Calculated properties

## a shorted capacitor of polar (Pca21) ZrO2 (001) between Mo(110) electrodes, 8 cation planes thick, bcc Mo strained to fit the film, abrupt single-domain model, polarization counted from cubic fluorite, with 1 O added for each outermost cation at its top interface, polarized away from the top interface
RPBE on r²SCAN+rVV10 geometries results
remark: not checked against measurements
n-type Schottky barrier shift at the top interface with respect to the stoichiometric case: 0.22 eV

## ferroelectric t-BaTiO<sub>3</sub>(001) (P4mm) between (001)-oriented platinum plates with no voltage across them, 17 cation planes thick, ending in TiO2, fcc Pt strained to fit the film, abrupt single-domain model, with Nb in place of all the outermost cations at its top interface, polarized toward the top interface, reached by spontaneous reversal from the opposite polarity
TASK on r²SCAN+rVV10 geometries results
remark: not checked against measurements; carriers spilled into the film in r2SCAN+rVV10, so barriers and fields reflect a pinned band edge, not the interface in the reference capacitor
shift of the top interface's electron barrier from the stoichiometric interface's (with the stoichiometric capacitor polarized the opposite way): 0.44 eV